Computed values

formula  system  functional  result
gas-phase abstraction Ir(MeCp)(chd) + F → Ir(cyclo[CH2CHCHCHCHCH])(MeCp) + HF  chd: 1,3-cyclohexadiene  ωB97X-D3(BJ)  Hirshfeld charge on the Ir in the first product 0.15 e; F-H distance (new bond in the second product) 0.93 Å; F-H Mayer bond order (new bond in the second product) 0.97; Hirshfeld charge on the F in the second product -0.22 e
gas-phase abstraction Ir(EtCp)(CO)2 + O → Ir(cyclo[C(CHCH3)CHCHCHCH])(CO)2 + OH  -  ωB97X-D3(BJ)  Hirshfeld charge on the Ir in the first product 0.05 e; O-H distance (new bond in the second product) 0.98 Å; O-H Mayer bond order (new bond in the second product) 0.99; Hirshfeld charge on the O in the second product -0.17 e
gas-phase abstraction Ir(Me-amd)(CO)2 + O → Ir(CH3NC(CH2)NCH3)(CO)2 + OH  Me-amd: N,N'-dimethylacetamidinate  ωB97X-D3(BJ)  Hirshfeld charge on the Ir in the first product 0.07 e; O-H distance (new bond in the second product) 0.98 Å; O-H Mayer bond order (new bond in the second product) 0.99; Hirshfeld charge on the O in the second product -0.17 e